Calculated properties

aqueous conversion of [Hf(C3H4O3)(OH)4]²⁻ (distorted octahedral, singlet, ligand bound by 1 alcohol O and 1 carboxyl O) to [Hf(C3H5O3)(OH)5]²⁻ (octahedral, singlet, ligand bound by 1 carboxyl O, protonated at alcohol O), balanced by liquid water; ligand, in any protonation state: L-lactate by PBE0-D3(BJ)/SMD//B3LYP-D4 with no outer waters (remark: not checked against measurements) => standard Gibbs energy change at 25 °C 31.2 kJ/mol
adsorbate-free Cu (111) facet, O atom (in OH; bonded to H, and to 3 Cu of the surface) of reacted HNO3 (split into NO2 (on Cu) and OH (on Cu)), coverage 1.14 per nm² by r2SCAN ΔSCF on r2SCAN+rVV10 geometries (remark: other products may be lower) => core-level O 1s binding energy (from the Fermi level, calibrated to one measured line) 531.03 eV
amorphous hydrogenated silicon with 10 at.% hydrogen content (simulated as H12Si108), reaction Si-Si + HCl → Si-Cl + H-Si of one molecule with one Si-Si bond, lowest found in a search over such bonds by r2SCAN on r2SCAN+rVV10 geometries (remark: the same calculation in r2SCAN+rVV10 missed its lab check on reaction energies; a learned potential made the glass; some cells of the glass have a lower form) => reaction energy (from the free gas and the empty glass, negative if favourable) -1.48 eV
abstraction reaction Ta(CH3O)5 + O → Ta(CH3O)4(HCHO) + OH in the gas phase by transition-state theory with Eckart tunneling on PBE0-D3(BJ)//ωB97X-D3(BJ) (remark: not checked against measurements; overstated, as the saddle lies below the reactants) => log10 of the rate constant in cm³ molecule⁻¹ s⁻¹ (100 °C, high-pressure limit) -9.2, log10 of the rate constant in cm³ molecule⁻¹ s⁻¹ (200 °C, high-pressure limit) -9.2, log10 of the rate constant in cm³ molecule⁻¹ s⁻¹ (300 °C, high-pressure limit) -9.2, log10 of the rate constant in cm³ molecule⁻¹ s⁻¹ (400 °C, high-pressure limit) -9.2
Ni_Mo in Mo(111) (site depth 5.2 Å) by r2SCAN+rVV10 on rescaled rev-vdW-DF2 geometries (remark: the same calculation in rev-vdW-DF2 missed its lab check on pure metals) => substitution energy (Ni taken from ferromagnetic solid Ni, Mo returned to solid Mo) 1.20 eV
bare (0001)-oriented Ru, band of the umbrella of CH3 bonded to Al (one mode per cell) at the reacting site after the step AlMe2(OiPr) → AlMe(OiPr)* + Me*, 1.0 nm² cell by r2SCAN+rVV10 (remark: such values missed their lab check in r2SCAN+rVV10; the product may have lower forms) => harmonic wavenumber 1181 cm-1, harmonic wavenumber with D in place of H 926 cm-1
Ir(C2H4)2(acac) adsorbed on the (111) facet of iridium precovered with 7.4 Si per square nanometre, 1.61 nm² cell, acac: acetylacetonate by rev-vdW-DF2 => shortest bond from adsorbate Ir to surface Si 2.32 Å, shortest bond from adsorbate C to surface Si 1.97 Å, shortest bond from adsorbate O to surface Si 1.66 Å, longest Ir-C bond length within the adsorbate 2.27 Å, longest C-C bond length within the adsorbate 1.52 Å, Ir-O bond length within the adsorbate 2.06 Å
zinc-blende GaAs (F-43m), O on As's site next to interstitial H, charge +1, spin 1/2, about Cs symmetry, nucleus: As with 4 Ga at 2.43 to 2.45 Å, 2.43 Å from the atom with the most spin, mean of 2 alike by HSE06 (remark: this charge is never the stable one; the isotropic part lacks core polarization; in a test radical the isotropic part was over 25% off the all-electron value) => isotropic ⁷⁵As hyperfine coupling a 44.1 MHz, axial ⁷⁵As hyperfine coupling b (A∥ = a + 2b) 16.7 MHz
reaction Co(iPr-dad)2* → Co(CH3CH(CH3)NCHCNCH(CH3)CH3)(iPr-dad)* + H* on Co/Si-terminated CoSi(100) precovered with 2.6 CH3 per nm², 1.56 nm² cell, iPr-dad: 1,4-diisopropyl-1,4-diazabutadiene by harmonic transition-state theory on rev-vdW-DF2 (remark: this method missed its lab check on clean surfaces' barriers; the program warned about an electronic state; may be too fast, as any rise to the separated fragments isn't counted) => log10 of the forward rate constant in s⁻¹ (200 °C) 6.8, log10 of the forward rate constant in s⁻¹ (300 °C) 8.0, log10 of the forward rate constant in s⁻¹ (400 °C) 8.8
a 3-atom Sn cluster on bare Si(100), with buckled dimers (p(2×2)), lowest form found, unreacted with the surface by rev-vdW-DF2 (remark: the same calculation in r2SCAN+rVV10 missed its lab check; may include a change of the surface itself) => binding energy per atom against isolated adatoms (positive if bound) 0.32 eV, energy to detach one atom as an isolated adatom 0.52 eV
rutile germanium dioxide (P4_2/mnm), substitutional mercury impurity at the germanium site, charge 0, spin 1, about D2h symmetry by PBEsol on HSE06 geometries => net spin on all the Ge atoms 0.01 electrons, net spin on all the Hg atoms 0.50 electrons, net spin on all the O atoms 1.48 electrons
W(110), with half a layer of O in threefold hollows (2×1), C atom (in C2H5S; bonded to 2 H, C and S) of reacted EtSH (split into C2H5S (on W) and H (on W)), coverage 0.88 per nm² by PBEsol ΔSCF on r2SCAN+rVV10 geometries (remark: not checked against measurements; other products may be lower) => core-level C 1s binding-energy shift (relative to C bonded to 2 H, C and S in gaseous EtSH, after adding the adsorbate-free surface's work function) -1.68 eV
monoclinic hafnium oxide, vacancy–scandium defect pair (v_O–Sc_Hf), on the O site with 3 Hf neighbours at a mean 2.08 Å, net spin 1 μB at charge +2 and 0 μB at charge +1 by DD-r2SCAN => mass-weighted displacement ΔQ between the charge states (+2/+1) 3.27 amu^½ Å, largest displacement of an atom between the charge states (+2/+1) 0.25 Å
polar Pca2_1 Hf0.5Zr0.5O2(001) slab between the (110) faces of two rhodium electrodes shorted together, 8 cation planes thick, ordered alloy, fcc Rh strained to fit the film, abrupt single-domain model, polarization counted from cubic fluorite, polarized from bottom to top, with one O moved from the film's outermost layer into the electrode at the bottom interface, one per 79 Å², neutral cell by LDA on r2SCAN+rVV10 geometries (remark: the same calculation in r2SCAN+rVV10 missed its lab check; an electrode reconstructed; the defect may be spread over several sites) => energy to move that O into the electrode 2.85 eV
cubic SrTiO3 (Pm-3m) with Y on 6.25% of the Sr sites (1.0×10²¹ cm⁻³), periodic array of neutral dopants, at the undoped r2SCAN lattice, no spin-orbit coupling by HSE06 on r2SCAN geometries (remark: not checked against measurements; forms that distort the whole host were lower) => Fermi level above the conduction band edge (undoped host with as many electrons in rigid bands) 0.167 eV, density of states at the Fermi level (undoped host with as many electrons in rigid bands) 1.1e+22 per eV per cm³
Si-C bond oxidation by H2O2(aq) (low-k organosilicate, cluster model Si(OH)F2-CH3), 3 further explicit waters, etchant at 1 mol/L, an alternative to the lowest path found, multistep oxidation by LC-ωPBE-D3(BJ)/SMD//B3LYP-D4 (remark: this method missed its lab check) => Gibbs energy barrier at 25 °C (largest rise from the reactants or any minimum reached first) 167.6 kJ/mol
gas-phase dissociation MoF5(hmds) → MoF4(hmds) + F, hmds: bis(trimethylsilyl)amido by ωB97M-V//ωB97X-D3(BJ) (remark: not checked against measurements) => bond dissociation energy at 0 K 3.20 eV
strontium-doped tetragonal HfO2 (space group P42/nmc) with Sr on 6.25% of its cation sites and compensating vacancies on 3.12% of its O sites, clamped to the polar phase's (001) plane at 0% biaxial strain, in its own lowest orientation, one quasi-random Hf30Sr2O62 cell by HSE06 on r2SCAN+rVV10 geometries (remark: not checked against measurements; the tetragonal cell is distorted, and is tetragonal only on average) => highest filled level relative to the polar Pca21 film's (aligned at the anions) 0.04 eV, lowest empty level relative to the polar Pca21 film's (aligned at the anions) 0.66 eV
indium on the phosphorus site near the Al2O3/indium-terminated InP(001) interface, 1.1 Å into the InP from interface 2, the lower cation-terminated (001) face of InP against Al2O3, at a site bonded to 4 In by HISS (remark: one site in one model; shallow levels aren't counted; includes a wider rearrangement of the stack) => stable charge with the Fermi level at the VBM of InP 4 e, stable charge with the Fermi level at the CBM of InP -1 e
cyclo[CCHCHCHCH] adsorbed on Si-terminated PtSi(011) (axes b < a < c) precovered with 12.7 Pt per nm², 1.58 nm² cell by RPBE//rev-vdW-DF2 (remark: the same calculation in rev-vdW-DF2 missed its lab check on clean surfaces; the surface itself rearranges; the layer rearranges into a lower form than its reference; an adsorbed state may be short-lived; the layer is metastable) => formation energy (against CH4(g) and H2(g)) 7.19 eV, change in adsorption energy from the clean surface (positive if weaker) 0.65 eV
Ti substituting for Ni at the coincidence interface of NiAl(110) with Si-terminated 3C-SiC(111), one solute atom per 1.16 nm², matched at 10:14 surface cells, rotated by 10.9°, SiC strained by 1.4% and -0.6% by RPBE (remark: the same calculation in r2SCAN missed its lab check; an idealized interface, with no sites tried inside the SiC; includes a transfer of charge that parted faces wouldn't have) => Rice-Wang change in the work of separation per solute atom (negative if embrittling) (solute on the SiC fracture surface) 1.19 eV
hydroxyl-terminated bixbyite Y2O3(111) (3.1 bridging OH nm⁻²) with an additional 1.0 HF nm⁻² adsorbed, removal of one surface atom as H2O(g), 1.94 nm² cell by r2SCAN+rVV10 (remark: not checked against measurements; a rebuilt layer, which a real surface needn't reach; an upper bound) => removal energy (at the easiest site found, with any ligands taken from the surface) 1.96 eV
amorphous In-Zn-O with In:Zn = 1:1, In atom (bonded to 6 O; 3.81 Å from the defect) at an O vacancy with one H 4.6 Å away (charge -1; as H on metal; the missing O was bonded to 3 In and 1 Zn; the metals nearest to the vacant site are In at 1.7 Å, In at 2.3 Å, In at 2.5 Å, In at 2.5 Å and Zn at 3.5 Å) by r2SCAN (remark: such values missed their lab check, which had only other elements; a learned potential made the glass; it may ionize in a larger cell; metals trap two of the electrons, and in HSE06 such forms are almost never as stable as charge +1) => quadrupole coupling C_Q of ¹¹⁵In 230 MHz, field-gradient asymmetry η 0.85
In-Ga-Zn oxide (amorphous, 5:1:6 metal atomic ratio), O atom (of those within 4 Å) whose 1s level changes most at an O vacancy (charge +2) by r2SCAN with half a core hole (remark: such values missed their lab check; a learned potential made the glass; some sites aren't minima in HSE06; some sites include a lasting rearrangement of the glass) => shift of the onset of the O K-edge absorption (relative to the same atom without the defect, highest of 28 sites) 0.35 eV, scatter (1σ) of the shift of the onset of the O K-edge absorption (over 28 sites) 0.38 eV, shift of the onset of the O K-edge absorption (relative to the same atom without the defect, mean over the 3 sites where it's bonded to 2 In and 1 Zn) -0.49 eV, shift of the onset of the O K-edge absorption (relative to the same atom without the defect, mean over the 3 sites where it's bonded to 4 In) -0.79 eV, shift of the onset of the O K-edge absorption (relative to the same atom without the defect, mean over the 5 sites where it's bonded to 1 In, 1 Ga and 2 Zn) -0.53 eV, shift of the onset of the O K-edge absorption (relative to the same atom without the defect, mean over the 5 sites where it's bonded to 1 In and 3 Zn) -0.21 eV
amorphous Ga-Zn oxide (Ga:Zn = 1:1), Ga atom (bonded to 4 O; 2.70 Å from the defect) at interstitial H (charge -1; as a hydroxyl; nearest metals Zn at 2.2 Å, Zn at 2.5 Å, Ga at 2.7 Å, Ga at 2.8 Å and Ga at 3.0 Å) by r2SCAN (remark: such values missed their lab check; a learned potential made the glass; metals trap two of the electrons; the sign means little, as η is near 1) => quadrupole coupling C_Q of ⁷¹Ga 11.6 MHz, field-gradient asymmetry η 0.99
o-phase Hf0.5Zr0.5O2(100) on an amorphous SiO2 layer, O vacancy with added N (charge -1; 0.3 Å into the orthorhombic Hf0.5Zr0.5O2 from the interface; nearest its centre are N at 0.0 Å, Si at 1.6 Å and Hf at 2.0 Å) in a stack by PBEsol on HSE06 geometries (remark: atoms' shifts narrowly missed their lab check; one small model of the interface; the alloy is an ordered stand-in) => initial-state O 1s binding-energy shift caused by the defect (one atom 2.7 Å from the defect's centre, the lower in value of 2 sorts there) -0.51 eV, initial-state O 1s binding-energy shift caused by the defect (one atom 2.7 Å from the defect's centre, the higher in value of 2 sorts there) -0.36 eV, initial-state O 1s binding-energy shift caused by the defect (one atom 3.0 Å from the defect's centre) -0.22 eV, initial-state O 1s binding-energy shift caused by the defect (one atom 3.1 Å from the defect's centre) -0.25 eV, initial-state O 1s binding-energy shift caused by the defect (one atom 3.2 Å from the defect's centre, the lower in value of 2 sorts there) -0.36 eV, initial-state O 1s binding-energy shift caused by the defect (one atom 3.2 Å from the defect's centre, the higher in value of 2 sorts there) -0.26 eV
ligand dissociation Al(acac)(CH3)2* → Al(acac)(CH3)* + CH3* on the Rh(100) surface, acac: acetylacetonate by rev-vdW-DF2 => Al-C distance in the transition state (breaking bond) 2.78 Å, magnitude of the transition state's imaginary frequency (rigid slab) 80 cm-1, net Bader charge on the adsorbate in the transition state 0.27 e, zero-point correction to the forward barrier -0.02 eV
fluorinated (-111)-oriented slab of monoclinic HfO2 with 18.3 × 10¹⁴ fluorine atoms per cm², reaction Hf* + 4 F* + 2 CO(g) → Hf vacancy + HfF4(CO)2(g) at a top Hf atom (originally bonded to 6 F; already out on the surface, 6.3 Å from its lattice site), in a rebuilt form of the surface, 1.31 nm² cell by HSE06-D3(BJ)//r2SCAN+rVV10 (remark: not checked against measurements; the surface has many rebuilt forms, and lower ones may exist; the surface is metastable, as it has a lower form) => overall reaction energy per atom removed 1.92 eV
In-Ga-Zn oxide (amorphous, 3:2:1 metal atomic ratio), O atom (neighbours Ga at 1.84 Å (which has 4 O), Zn at 1.89 Å (5 O), In at 2.00 Å (5 O)), defect-free, quenched sample 1, 1 eV broadening, energy scale calibrated to ZnO's measured peak by r2SCAN with half a core hole (remark: not checked against measurements; a learned potential made the glass) => peak cross-section of the O K-edge absorption (1st of 3 peaks) 1.14 Mb, peak cross-section of the O K-edge absorption (2nd of 3 peaks) 0.57 Mb, peak cross-section of the O K-edge absorption (3rd of 3 peaks) 0.49 Mb
In-Ga-Zn oxide (amorphous, 1:1:2 metal atomic ratio), O atom (bonded to 1 In, 1 Ga and 1 Zn; 2.75 Å from the defect) at an O vacancy holding one H (charge +1; as H on metal; the missing O was bonded to 2 Ga and 1 Zn; nearest metals Ga at 1.8 Å, Zn at 2.2 Å, Ga at 2.9 Å, Zn at 3.1 Å and Zn at 3.2 Å) by HSE06 on r2SCAN geometries (remark: such values missed their lab check; a learned potential made the glass; includes a lasting rearrangement of the glass) => quadrupole coupling C_Q of ¹⁷O 6.22 MHz
HfSi(210) surface reaction SiFN(CH3)2* → SiN(CH3)2* + F* (Si-terminated slab, cell edges b < c < a) by harmonic transition-state theory on RPBE//rev-vdW-DF2 => log10 of the forward rate constant in s⁻¹ (200 °C) 6.0, log10 of the forward rate constant in s⁻¹ (300 °C) 7.3, log10 of the forward rate constant in s⁻¹ (400 °C) 8.1, log10 of the backward rate constant in s⁻¹ (300 °C, per site at unit coverages) 5.9
α-alumina, magnesium–magnesium defect pair (Mg_Al–Mg_Al), charge -1, spin 1/2, about C1 symmetry, nucleus: Mg with 6 O at 1.91 to 2.29 Å, part of the defect, 2.29 Å from the atom with the most spin by r2SCAN on HSE06 geometries => quadrupole coupling eQVzz/h of ²⁵Mg 8.39 MHz, net spin on the atom (in its Voronoi cell) 0.002 electrons